Computed values

According to LAK + Boltzmann transport with a constant mean free path, LaSn2 (Cmmm) (r2SCAN structure, axes a < c < b) (remark: not checked against measurements) has a transverse orbital magnetoresistance Δρ/ρ at Bλ = 100 T nm (averaged over three axes) of 2.7 %, a transverse orbital magnetoresistance Δρ/ρ at Bλ = 1000 T nm (averaged over three axes) of 52 %, an orbital Δρ/ρ (B ∥ I, three-axis average, Bℓ = 100 T nm) of 1.3 % and an orbital Δρ/ρ (B ∥ I, three-axis average, Bℓ = 1000 T nm) of 16 %. At the LAK + Boltzmann transport with a constant mean free path level, antiperovskite Sc3InN (Pm-3m) (r2SCAN structure) (remark: not checked against measurements) shows a transverse orbital magnetoresistance Δρ/ρ at Bλ = 100 T nm (averaged over three axes) of 0.23 %, a transverse orbital magnetoresistance Δρ/ρ at Bλ = 1000 T nm (averaged over three axes) of 10 %, an orbital Δρ/ρ (B ∥ I, three-axis average, Bℓ = 100 T nm) of 0.040 % and an orbital Δρ/ρ (B ∥ I, three-axis average, Bℓ = 1000 T nm) of 1.1 %. According to r2SCAN + Boltzmann transport with a constant mean free path, Ir2Al9 (P21/c) (r2SCAN structure, axes a < b < c) (remark: not checked against measurements) has a transverse orbital magnetoresistance Δρ/ρ at Bλ = 100 T nm (averaged over three axes) of 2.6 %, a transverse orbital magnetoresistance Δρ/ρ at Bλ = 1000 T nm (averaged over three axes) of 57 %, an orbital Δρ/ρ (B ∥ I, three-axis average, Bℓ = 100 T nm) of 1.3 % and an orbital Δρ/ρ (B ∥ I, three-axis average, Bℓ = 1000 T nm) of 25 %. According to HSE06 + Boltzmann transport with a constant mean free path, Ta5Ni4P4 (tantalum nickel phosphide) (I4/m) (after r2SCAN structural relaxation) (remark: not checked against measurements) has a transverse orbital magnetoresistance Δρ/ρ at Bλ = 100 T nm (averaged over three axes) of 2.2 %, a transverse orbital magnetoresistance Δρ/ρ at Bλ = 1000 T nm (averaged over three axes) of 53 %, an orbital Δρ/ρ (B ∥ I, three-axis average, Bℓ = 100 T nm) of 0.90 % and an orbital Δρ/ρ (B ∥ I, three-axis average, Bℓ = 1000 T nm) of 20 %. According to HSE06 + Boltzmann transport with a constant mean free path, YPdSi (Pmmn) (r2SCAN structure, axes a < c < b) (remark: not checked against measurements) has a transverse orbital magnetoresistance Δρ/ρ at Bλ = 100 T nm (averaged over three axes) of 2.4 %, a transverse orbital magnetoresistance Δρ/ρ at Bλ = 1000 T nm (averaged over three axes) of 48 %, an orbital Δρ/ρ (B ∥ I, three-axis average, Bℓ = 100 T nm) of 0.85 % and an orbital Δρ/ρ (B ∥ I, three-axis average, Bℓ = 1000 T nm) of 12 %. At the r2SCAN + Boltzmann transport with a constant mean free path level, CaPdPb intermetallic (P-62m) (after r2SCAN structural relaxation) (remark: not checked against measurements) shows a transverse orbital magnetoresistance Δρ/ρ at Bλ = 100 T nm (averaged over three axes) of 1.9 %, a transverse orbital magnetoresistance Δρ/ρ at Bλ = 1000 T nm (averaged over three axes) of 32 %, an orbital Δρ/ρ (B ∥ I, three-axis average, Bℓ = 100 T nm) of 0.89 % and an orbital Δρ/ρ (B ∥ I, three-axis average, Bℓ = 1000 T nm) of 11 %. At the r2SCAN + SOC + Boltzmann transport with a constant mean free path level, RhSn4 intermetallic (I4_1/acd) (after r2SCAN structural relaxation) (remark: not checked against measurements) shows a transverse orbital magnetoresistance Δρ/ρ at Bλ = 100 T nm (averaged over three axes) of 5.7 %, a transverse orbital magnetoresistance Δρ/ρ at Bλ = 1000 T nm (averaged over three axes) of 96 %, an orbital Δρ/ρ (B ∥ I, three-axis average, Bℓ = 100 T nm) of 2.2 % and an orbital Δρ/ρ (B ∥ I, three-axis average, Bℓ = 1000 T nm) of 29 %. According to HSE06 + Boltzmann transport with a constant mean free path, polarite (Pd2PbBi) (at the r2SCAN equilibrium geometry, lattice constants ordered b < a < c) (remark: not checked against measurements) has a transverse orbital magnetoresistance Δρ/ρ at Bλ = 100 T nm (averaged over three axes) of 3.7 %, a transverse orbital magnetoresistance Δρ/ρ at Bλ = 1000 T nm (averaged over three axes) of 67 %, an orbital Δρ/ρ (B ∥ I, three-axis average, Bℓ = 100 T nm) of 1.6 % and an orbital Δρ/ρ (B ∥ I, three-axis average, Bℓ = 1000 T nm) of 22 %. At the PBEsol + Boltzmann transport with a constant mean free path level, SrCu2Sn2 intermetallic (C2/m) (r2SCAN-relaxed structure, b < c < a) (remark: not checked against measurements) shows a transverse orbital magnetoresistance Δρ/ρ at Bλ = 100 T nm (averaged over three axes) of 1.3 %, a transverse orbital magnetoresistance Δρ/ρ at Bλ = 1000 T nm (averaged over three axes) of 36 %, an orbital Δρ/ρ (B ∥ I, three-axis average, Bℓ = 100 T nm) of 0.56 % and an orbital Δρ/ρ (B ∥ I, three-axis average, Bℓ = 1000 T nm) of 15 %. At the HSE06 + Boltzmann transport with a constant mean free path level, ZrNi2Al5 intermetallic (I4/mmm) (after r2SCAN structural relaxation) (remark: not checked against measurements) shows a transverse orbital magnetoresistance Δρ/ρ at Bλ = 100 T nm (averaged over three axes) of 1.4 %, a transverse orbital magnetoresistance Δρ/ρ at Bλ = 1000 T nm (averaged over three axes) of 42 %, an orbital Δρ/ρ (B ∥ I, three-axis average, Bℓ = 100 T nm) of 0.55 % and an orbital Δρ/ρ (B ∥ I, three-axis average, Bℓ = 1000 T nm) of 16 %. At the HSE06 + Boltzmann transport with a constant mean free path level, Ti6O (titanium oxide) (P-31m) (after r2SCAN structural relaxation) (remark: not checked against measurements) shows a transverse orbital magnetoresistance Δρ/ρ at Bλ = 100 T nm (averaged over three axes) of 1.4 %, a transverse orbital magnetoresistance Δρ/ρ at Bλ = 1000 T nm (averaged over three axes) of 24 %, an orbital Δρ/ρ (B ∥ I, three-axis average, Bℓ = 100 T nm) of 0.88 % and an orbital Δρ/ρ (B ∥ I, three-axis average, Bℓ = 1000 T nm) of 11 %. According to HSE06 + Boltzmann transport with a constant mean free path, Ni2In3 intermetallic (P-3m1) (after r2SCAN structural relaxation) (remark: not checked against measurements) has a transverse orbital magnetoresistance Δρ/ρ at Bλ = 100 T nm (averaged over three axes) of 0.98 %, a transverse orbital magnetoresistance Δρ/ρ at Bλ = 1000 T nm (averaged over three axes) of 30 %, an orbital Δρ/ρ (B ∥ I, three-axis average, Bℓ = 100 T nm) of 0.45 % and an orbital Δρ/ρ (B ∥ I, three-axis average, Bℓ = 1000 T nm) of 9.1 %.